- two-quintuple-layer α-In$_{2}$Se$_{3}$ slab (tetrahedral sides adjoining the van der Waals gap) during interlayer slip from AcBbA-BcCaB to AcBbA-CaAbC, under a normal load of 8 GPa, stacking sequence read from the bottom, uppercase = anion: HSE06-D3(BJ) on r2SCAN+rVV10 geometries (remark: not checked against measurements; a layer's own planes slip at some shifts, so it may keep its form only by symmetry; the stacking is a saddle in r2SCAN+rVV10 once the layers' own planes may shear; rough at this method's coarser settings) change in the electrostatic potential jump, upper minus lower vacuum -20.9 mV, reversible 2D polarisation P$_{⊥}$ (half the absolute change in perpendicular dipole moment per unit area) 0.092 pC/m